Calculated properties

titanium monosilicide (#65), (0 1 0) face, 8.4 Å film | PET-OMat-S (machine-learned potential) | E_surf: 1.03 J/m^2
CrB-type ZrNi, tungsten-for-zirconium substitution, 1 in 12 | PBE | ΔE_sub: 1.73 eV
TiO2, (001) film, about 9 Å thick | LDA | IP: 6.66 eV
LaBiScAlO6 (#82) | PBEsol | hole effective mass (harmonic mean over directions): 1.199 m₀
TiRuGe (#129), zinc-for-germanium substitution, 1 in 8 | vdW-DF-cx (remark: doubtful: it includes the strain energy of another functional's geometry) | ΔE_sub: 1.49 eV
bulk Janus 3R-MoSSe, sheet, 1 layer | PBE+D3(BJ) (remark: doubtful) | CBM effective mass: 0.54 m₀
SnSeO4, sheet | SCAN | IP: 8.18 eV
SnGe6C (P3m1), Sb substituting for Sn, 1 in 4 | PBEsol | average DOS within approximately ±0.4 eV of the Fermi level: 0.134 states/eV per atom
Pd6GeSi2 (#189) | r²SCAN+rVV10 (remark: doubtful: it includes the strain energy of another functional's geometry) | enthalpy of formation: -0.62 eV atom⁻¹
bismuth tribromide (#162), sheet, 1 layer | rSCAN | CBM depth below vacuum: 4.21 eV
Ge5Si7 (P3m1), neutral Ge vacancy (site 1 of 5), 36-atom cell, Ge-rich | WC (remark: doubtful: it includes the strain energy of another functional's geometry) | E_form: 3.07 eV
ordered Ge0.3Si0.7 (#8), aluminum-for-germanium substitution (site 1 of 3), 1 in 9 | PBE | ΔE_sub: 0.65 eV
GaVC2 (P63mc), (11-20) surface, 8.3 Å film | HSE06 | computed bandgap energy: 1.07 eV
strontium zinc oxysulfide (#63) | MACE-MPA-0 (machine-learned potential) | average volume per atom: 18.1 Å3/atom
HfNCl (R-3m), neutral Li interstitial, under +1.6% of biaxial strain in the (0001) plane (on the ordered crystal's own axes), 24-atom cell | PBE+D3(BJ) | maximum displacement of a host atom from its unrelaxed position: 0.085 Å
orthorhombic MgGeN2 (Pna21), (100) surface, 13.7 Å film | LDA (remark: doubtful: it includes the strain energy of another functional's geometry) | E_surf: 1.97 J/m^2